First-principles data

[rev-vdW-DF2] HfTaSe4 (P-3m1): lattice parameter a = 3.606 Å, length of lattice vector c = 12.37 Å
[r2SCAN] MoAlB MAB phase, Ga-for-Al substitution (GaAl), 10% Ga doping: lattice parameter a = 3.206 Å, b lattice parameter = 13.95 Å, length of lattice vector c = 3.102 Å, average nearest-neighbor distance at the doped site = 2.345 Å, per-atom volume change ΔV/V0 = -0.011 %
[PBE] orthorhombic ordered Hf0.5Zr0.5O2 (Cmmm, orthorhombic), Ga-for-Zr substitution (GaZr), 12.5% Ga doping: lattice parameter a = 6.891 Å, b lattice parameter = 6.896 Å, length of lattice vector c = 3.239 Å, average distance from the dopant site to its 6 nearest neighbors = 2.055 Å, per-atom volume change ΔV/V0 = -0.908 %
[PBE] rhombohedral lead(II) titanate (R3m, rhombohedral): lattice parameter a = 5.640 Å, length of lattice vector c = 7.049 Å, ρ = 7.775 g/cc, mean nearest-neighbor separation = 1.991 Å, mean Pb–neighbor distance (12 nearest neighbors) = 2.861 Å [observed: PbTiO3 (P4mm): density = 7.9 g/cm³ (single crystal)]